First-principles data

Within hybrid DFT (HSE06), a neutral Pb-on-Na antisite in NaIrPb2O6 in R3 (40-atom cell) is found to have a density of states within about 0.4 eV of the Fermi level of 0.263 states/eV per atom.

Within DFT (PBEsol), a neutral vacant Sr site (VSr) in Sr₂TiAlO₆ in Fm3̄m (40 atoms/cell) is found to have a density of states within about 0.4 eV of the Fermi level of 0.649 states/eV per atom.

Zn substituting for Co in CsCl-type CoSi in Pm-3m (12.5% Zn) was studied in revTPSS, where its density of states within about 0.4 eV of the Fermi level equals 0.676 states/eV per atom, its spin polarisation near the Fermi level equals -20.32 %, its net spin moment of the cell equals 1.458 μB and its largest spin moment on one atom equals 0.243 μB.

Ca2LaAl9 in R-3m was studied in optPBE-vdW, where its density of states within about 0.4 eV of the Fermi level equals 0.450 states/eV per atom.

A neutral vacant O site (VO) (2-fold site) in SrTa₂Nb₂O₆ in P4/mmm (33 atoms/cell) was studied in r2SCAN+rVV10, where its density of states within about 0.4 eV of the Fermi level equals 0.260 states/eV per atom.

A neutral vacant Ca site (VCa) (next to 3 Al, 6 Ca and 5 Mg) in Ca₃Mg₂Al in Cmmm (36 atoms/cell) was studied in DFT (PBEsol), where its density of states within about 0.4 eV of the Fermi level equals 0.731 states/eV per atom.

Within DFT (PBEsol), an In substitutional on Al (InAl) in Ni₂Cu₃Al₃ in P6̄2m (1-in-9 replacement) is found to have a density of states within about 0.4 eV of the Fermi level of 0.295 states/eV per atom.

In substituting for Ag (site 3 of 3) in Ag2Cu in C2/m (1 in 24) was studied in HSE03, where its density of states within about 0.4 eV of the Fermi level equals 0.240 states/eV per atom.